Si-I, complex formed by Cl at an interstitial site and substitutional S, charge 0, spin 1/2, about Cs symmetry, nucleus: Si with 4 Si at 2.35 to 2.36 Å, 5.57 Å from the atom with the most spin / HSE06 / net spin on the atom (in its Voronoi cell) 0.021 electrons / net s spin on the atom (in its PAW sphere) 0.004 electrons / net p spin on the atom (in its PAW sphere) 0.006 electrons